At the SevenNet-l3i5 (machine-learned potential) level, a neutral Y-on-Mg antisite (YMg) (site 1 of 2) in Mg2YBiO6 (R3, No. 146) (40 atoms per supercell, pure elements as reference) shows a formation energy of -2.63 eV.

According to GGA-PBEsol, a neutral B interstitial defect (B_{i}) in Ba4ScNb3O12 (Im-3m, No. 229) (40 atoms per supercell, pure elements as reference) has a formation energy of 4.21 eV.